Within r2SCAN, with HSE06's ε∞, O4RuY (space group No. 14) is found to have a static εr of 31.
Au2LuS2ScSe2 (space group No. 26) was studied in r2SCANh, where its static εr equals 14.